DFT results

## TaB (Cmcm, orthorhombic), Hf<sub>Ta</sub> center, 1 of 14 replaced
optB86b-vdW results
D(E) averaged from about 0.4 eV below to about 0.4 eV above E<sub>F</sub>: 0.195 states/eV per atom

## Mg<sub>2</sub>Au<sub>9</sub>Ag (P4/mmm, tetragonal), Pb<sub>Mg</sub> center, 1 of 4 replaced
r²SCAN-L results
D(E) averaged from about 0.4 eV below to about 0.4 eV above E<sub>F</sub>: 0.303 states/eV per atom